Compound	Space group	Case	Functional	Remark	Result
gas-phase dissociative ionization e⁻ + P(SMe)3 → P(SMe)2 + SMe⁺ (rearranged) + 2 e⁻	-	-	PBE0-D3(BJ)//ωB97X-D3(BJ)	not checked against measurements	thermodynamic threshold energy at 0 K 10.58 eV
RhSi	Pnma	Y on Si's site	optB86b-vdW on r2SCAN geometries	not checked against measurements	dissolution energy of Y with elemental bulk Y and Si as reference states 1.72 eV
pristine Mo(110)	-	band of the rock of CH3 bonded to Al and Mo (the higher in wavenumber of 2 such; one mode per cell) at the reacting site after the step AlMe3 → AlMe2* + Me*, 1.1 nm² cell	r2SCAN+rVV10	such values missed their lab check in r2SCAN+rVV10; the product may have lower forms	harmonic vibrational frequency 638 1/cm; vibrational wavenumber in the harmonic approximation with hydrogen exchanged for deuterium 486 1/cm
single H atom adsorbed on the bare (1̄11) surface of monoclinic ZrO₂	-	-	r2SCAN+rVV10	this method missed its lab check on barriers; it may desorb before it hops; may depend on the cell and k-mesh	hopping diffusion barrier E_hop along the lowest-barrier direction 1.764 eV
amorphous In-Ga oxide (In:Ga = 2:1)	-	O atom (bonded to 1 In and 2 Ga; 3.04 Å from the defect) at an O vacancy holding one H (charge +1; as H on metal; the missing O was bonded to 2 In and 1 Ga; nearest metals Ga at 2.0 Å, In at 2.1 Å, In at 2.2 Å, In at 3.4 Å and In at 3.6 Å)	LAK on r2SCAN geometries	such values missed their lab check; a learned potential made the glass; includes a lasting rearrangement of the glass	¹⁷O C_Q 5.72 MHz
α-cristobalite SiO2(101) with 4.9 single silanols per nm²	-	band of the bend of OH bonded to Si (mixed with the bend of OH bonded to B; one mode per cell) at the reacting site after the step B-O-H* + Hf(NMe2)4 → B-O-Hf(NMe2)3* + HNMe2 (earlier: BCl3 binds at O-H and loses Cl as HCl, then H2O replaces the grafted group's Cl with OH, releasing HCl (twice)), 1.6 nm² cell	r2SCAN+rVV10	not checked against measurements; the product may have lower forms	integrated IR absorption intensity per cell, polarised along the surface normal 62 km/mol
titanium nitride (TiN)	Fm3̄m	cleavage along a (100) plane doped with Zr at Ti sites, 2.79 Zr per nm² or 1 per 4 primitive cells of the plane, neutral cell, cut between atomic planes 2.12 Å apart, with Ti and N outermost on both sides	PBEsol on rescaled r2SCAN geometries	not checked against measurements	E_seg per Zr atom (bulk → relaxed cleavage surface, negative values weaken cohesion) -0.49 eV; relative shift of the relaxed separation work from the pure-crystal value -7.5 %; relaxed work of separation W_sep (both surfaces combined) 2.75 J m-2
the aqueous cleavage of the Si-Si bond of Si(SiH3)F2-SiH3 (a cluster model of silicon) by F⁻	-	4 further explicit waters, etchant at 1 mol/L, associative path	PBE0-D3(BJ)/SMD//B3LYP-D4	this method missed its lab check; no saddle was found, so a constrained structure stands in for it	free energy of the Si–F bond-forming transition state TS1 relative to the isolated reactants at 25 °C 34.7 kJ/mol; ΔG(TS2, Si–Si cleavage) vs. separated reactants at 25 °C 56.5 kJ/mol
180°-twisted heterobilayer of MgBr₂ atop SnSe₂ with the stacking sequence AbC BaC	-	sites lettered from the bottom, anions in capitals, strained to a common lattice	LDA	not checked against measurements	valence band edge referenced to the upper vacuum level -5.950 eV; CBM energy referenced to the top-surface vacuum level -5.286 eV
clean platinum (111) surface	-	ordered monolayer of the sulfonic acid C12H26O3S (R-SO3H → RSO3* + ½ H2, R = dodecyl), 3.75 molecules per nm², 1 per cell	r2SCAN+rVV10 on rev-vdW-DF2 geometries	this kind of calculation missed its lab check; such changes were mostly too negative	ΔWF upon coating -0.17 eV
bare Ir(111)	-	C atom (in C10H9Co2O4; bonded to O and Co; one of 2 alike) of reacted dicobalt hexacarbonyl tert-butylacetylene (split into C10H9Co2O4 (on Ir), 2 × CO (on Ir) and H (on Ir)), coverage 0.63 per nm²	PBEsol ΔSCF on r2SCAN+rVV10 geometries	not checked against measurements; other products may be lower	core-level C 1s binding-energy shift (relative to C bonded to O and Co in gaseous CCTBA, a mean over 6 such atoms, after adding the adsorbate-free surface's work function) -1.80 eV
the aqueous reaction Si(CH3)2(CH2Cl)(OSiH3) + H2O → Si(OH)(CH3)2(CH2Cl) + SiH3(OH)	-	undissociated molecules at 1 mol/L in pure water, no explicit solvent	ωB97M-V/SMD//B3LYP-D4	checked against only a few measurements	Gibbs free energy of reaction at 25 °C 7.6 kJ/mol; electronic reaction energy ΔE 23.7 kJ/mol
ferroelectric Pca2_1 HfO₂(001) film sandwiched between Au(111) electrodes under short-circuit conditions	-	8 cation planes thick, fcc Au strained to fit the film, abrupt single-domain model, polarization counted from cubic fluorite	PBEsol with a finer k-mesh on r2SCAN+rVV10 geometries	the same calculation in r2SCAN+rVV10 missed its lab check; an electrode reconstructed; includes any change in the interface's bonding	n-type Schottky barrier for P away from the electrode relative to P toward it -0.13 eV
wurtzite AlN	P63mc	Ni on Al's site, charge -1, spin 1, about Cs symmetry, nucleus: Ni with 4 N at 2.01 to 2.03 Å, part of the defect and with the most spin	PBEsol on HSE06 geometries	transition-metal guests' couplings missed their lab check; the orbital term is left out, and may be large	⁶¹Ni anisotropic hyperfine coupling (A∥ − A_iso)/2 14.3 MHz
gaseous Te(SH)2	-	name: bis(sulfanyl)tellurium	G0W0@ωB97X-D3(BJ)//ωB97X-D3(BJ)	-	binding energy of occupied level 1 counted down from the HOMO, degenerate levels counted once 8.7 eV
CoAl	Pm-3m	under a constant hydrostatic pressure of 4 GPa, in tension along [111], other stresses relaxed, stress and strain counted from the hydrostatic state	r²SCAN	run without spin, though a magnetic state lies lower at the highest stress	transverse strain along [11̄0] at 30% tensile strain -5.5 %; transverse strain along [11̄0] at 32.5% tensile strain -6.0 %